Computed values

beta-Si3N4, lithium-on-silicon substitution, defects of charge -3 at 1×10²⁰ cm⁻³, no scattering by free electrons or holes, mean over crystal directions by HSE06 (partly with r²SCAN force constants) + T-matrix and Boltzmann transport (remark: the same calculation in r2SCAN missed its lab check on dopants that give free carriers; the defect's scattering is probably a little low; this method makes the pure crystal's conductivity far too high) → defect contribution to the thermal resistivity at room temperature 4.6 m K/kW